We ran DFT (PBEsol) on monoclinic CaZnTeO<sub>5</sub> in C2/c and found that its lowest optical phonon frequency at Γ (imaginary shown as negative) is 34.11 cm^-1.
When a neutral rubidium-site vacancy in tetragonal Rb<sub>2</sub>CuF<sub>5</sub> in P4/mmm (cell size N<sub>atoms</sub> = 32) is calculated with DFT (PBEsol) (remark: doubtful), the calculated largest gap near E<sub>F</sub> is 0.668 eV.
When a neutral palladium-site vacancy (next to 2 In, 8 Pd and 2 Ti) in tetragonal TiPd<sub>6</sub>In in P4/mmm (cell size N<sub>atoms</sub> = 32) is calculated with DFT (PBEsol), the average DOS within approximately ±0.4 eV of the Fermi level is 0.481 states/eV per atom.
We ran r2SCAN meta-GGA on As substituting for N in SrNiSiN in P4/nmm (1 in 8) and found that its average DOS within approximately ±0.4 eV of the Fermi level is 0.359 states/eV per atom.
When monoclinic Co<sub>4</sub>As<sub>3</sub>PS<sub>4</sub> in Cm is calculated with r2SCAN meta-GGA, the E<sub>form</sub> is -0.53 eV per atom.
We ran PET-OMat-S (machine-learned potential) on tetragonal Cs<sub>5</sub>AgBr<sub>4</sub> in I4/mmm and found that its atomic volume is 51.7 Å^3/atom.
When the (100) facet of tetragonal YbRu<sub>2</sub>Si<sub>2</sub> in I4/mmm (film thickness 8.3 Å) is calculated with DFT-LDA (remark: doubtful: it includes the strain energy of another functional's geometry), the surface energy per unit area is 2.36 J/m2.
We ran r2SCAN meta-GGA on hexagonal YPtNi in P-62m and found that its average DOS within approximately ±0.2 eV of the Fermi level is 0.531 states/eV per atom.
We ran HLE16 on trigonal In<sub>2</sub>SnSiO<sub>6</sub> in P31m and found that its calculated E<sub>g</sub> is 2.19 eV.
We ran r2SCAN meta-GGA on MnNi4 in C2/m and found that its magnetization M is 1.31 μB/atom. When Ni0.8Mn0.2 (alloy) is measured, the saturation moment per atom is 0.43 μB (96 K, at elevated temperature, not extrapolated to 0 K, magnetization).
We ran DFT (PBEsol) on monoclinic BaSbAs<sub>2</sub> in C2/m and found that its average DOS within approximately ±0.4 eV of the Fermi level is 0.190 states/eV per atom.
We ran r2SCAN meta-GGA on the (110) surface of RuZn4 in I4/m (13.2 Å film) and found that its surface energy per unit area is 1.13 J/m2.
We ran r2SCAN meta-GGA on the (100) facet of orthorhombic Ag<sub>2</sub>CuSn in Pmmn (film thickness 4.6 Å) and found that its average nearest-neighbor distance is 2.780 angstrom, its extent of the slab's atomic coordinates along the surface normal is 2.677 angstrom and its separation of the closest pair of atoms is 2.769 angstrom.
When a neutral gallium-site vacancy (4-fold site) in tetragonal La<sub>2</sub>Pd<sub>4</sub>Ga<sub>3</sub>Al in P-4m2 (cell size N<sub>atoms</sub> = 30) is calculated with HSE06 hybrid DFT, the average DOS within approximately ±0.4 eV of the Fermi level is 0.562 states/eV per atom.
We ran PET-OMAD-S (machine-learned potential) on BaZn2Al5 in Immm and found that its E<sub>form</sub> is -0.14 eV per atom.
We ran rev-vdW-DF2 on a nanosheet of trigonal HfTi<sub>2</sub>Te<sub>6</sub> in P-31m (thickness of 4 layers) and found that its average DOS within approximately ±0.2 eV of the Fermi level is 0.448 states/eV per atom.